| formula | symmetry | case | method | ΔE_f [eV/atom] |
|---|---|---|---|---|
| Re4AsP3 | R3 | - | r2SCAN | -0.18 |
| CaGd2BeO5 | I4/mcm | - | PBE | -3.10 |
| TlCo2SbO6 | R-3 | spin-unpolarized | r²SCAN+rVV10 | -1.30 |
| Be3SiB2 | I-42d | - | r2SCAN | -0.06 |